First-principles data

r2SCAN+rVV10 run on amorphous GeS2, reaction Ge-S + HCl → Ge-Cl + H-S of one molecule with one Ge-S bond, at one 2.35 Å bond picked for a low transition state, with the attacked Ge bonded to 2 S, and the leaving S to 2 Ge at an angle of 83° to the bond, in the product (remark: a learned potential made the glass; the attacked bond doesn't fully break) finished: Bader charge of the attacked Ge = 0.97 e, Bader charge of the leaving S = -0.35 e, Bader charge of the molecule's Cl = -0.59 e, Bader charge of the transferred H = 0.03 e